Computed values

Within r2SCAN, O6PbRuSc2 in R3 ((0001)-plane biaxial strain: +2%, cell clamped out of plane) is found to have a lowest optical phonon at the zone centre (negative if imaginary) of -414.5 cm⁻¹.
Within PBEsol, Pd3Rh in Pm-3m is found to have a lowest optical phonon at the zone centre (negative if imaginary) of 166.1 cm⁻¹, an electron-phonon coupling constant λ of 0.334 and an electrons' mean free path at 300 K of 6.899 nm.